DFT results

- La2PtPd5 (Pbam), neutral lanthanum-site vacancy, vs. pure elements, 32 atoms/cell: LDA (remark: doubtful: it includes the strain energy of another functional's geometry) formation energy E_f 6.39 eV
- Cs2Ag2ZrS3Se (P1), neutral Zr-on-Ag antisite (site 2 of 2), 36-atom cell, from the pure elements: HSE06 (remark: doubtful: it includes the strain energy of another functional's geometry) formation energy E_f -0.07 eV